Calculated properties

Within r2SCAN+U, francium iron chloride (FrFe2Cl7) (space group P2/c) is found to have a maximum local magnetic moment of 3.98 Bohr magnetons, a magnetic polarization J of 0.00 T and an E(lowest non-FM order) − E(FM) of -44 meV per magnetic atom. Within r2SCAN meta-GGA, lithium vanadium telluride (LiVTe2) (space group C2/m) is found to have a B0 of 42 GPa. Within r2SCAN meta-GGA, SrMn3HfN5 (space group Cmc21) is found to have a mass density of 6.65 g/cm^3, an energy above the convex hull of competing phases of 210 meV/atom and a cohesive energy (E_coh) of 4.97 eV per atom. SrCrTiO6 (space group P-1) was studied in r2SCAN meta-GGA, where its mass density equals 3.74 g/cm^3, its energy above the convex hull of competing phases equals 36 meV/atom and its cohesive energy (E_coh) equals 5.78 eV per atom. Within r2SCAN+DMFT at 600 K with a fixed double counting, cobalt palladium platinum germanide (Co2PdPtGe2) (space group Amm2) (double counting: fixed, bands: r2scan, kelvin: 600) is found to have a magnetic-ion character at the poorer band edge in DMFT, set to 0 if gapless or if a wide band determines the gap of 0.00 %. Within r2SCAN+U, copper iron niobium oxide (CuFeNbO6) (space group P21) is found to have a maximum local magnetic moment of 3.97 Bohr magnetons, a magnetic polarization J of 0.00 T, an absolute spin polarisation at the Fermi level of 0.00 % and an E(lowest non-FM order) − E(FM) of -52 meV per magnetic atom. Within r2SCAN+U, CuCd3Os4O13F (space group Cm) is found to have a maximum local magnetic moment of 1.10 Bohr magnetons, a magnetic polarization J of 0.01 T and an absolute spin polarisation at the Fermi level of 47 %. Zn2AlO2(AsO4) (space group P21/m) was studied in r2SCAN+rVV10, where its calculated lowest direct bandgap equals 2.59 eV. iridium tungsten selenide (IrWSe5) (space group P-3) was studied in r2SCAN+rVV10, where its ΔHf equals -0.4 eV per atom. In experiments on AlPO4 (phase not stated), the optical gap is 8.1 eV. Within DD-RSH-CAM, low-cristobalite aluminum phosphate is found to have a calculated VBM–CBM gap of 11.0 eV. copper iridium oxide (CuIrO2) (space group P-1) was studied in r2SCAN meta-GGA, where its mass density equals 10.96 g/cm^3, its energy above the convex hull of competing phases equals 92 meV/atom, its cohesive energy (E_coh) equals 4.82 eV per atom and its DOS at EF equals 0.46 per eV per atom. Within r2SCAN meta-GGA, PaOs intermetallic (space group Pm-3m) is found to have a mass density of 17.30 g/cm^3, a cohesive energy (E_coh) of 7.40 eV per atom and a DOS at EF of 1.483 per eV per atom. CaSiN2 (space group I-42d) was studied in r2SCAN meta-GGA, where its net magnetization equals 0.0 Bohr magnetons per atom. calcium carbonate(10-11) (space group P63/mmc) was studied in r2SCAN meta-GGA, where its ionization potential equals 6.0 eV. aluminum tantalate (space group C2/m) was studied in G0W0@r2SCAN, where its smallest direct quasiparticle gap from G0W0 on top of r2SCAN equals 7.02 eV and its smallest vertical gap minus band gap by single-shot GW on r2SCAN orbitals equals 0.31 eV. Within r2SCAN meta-GGA, Y2Fe3CoGe4 (space group C222) is found to have a calculated VBM–CBM gap of 0.0 eV.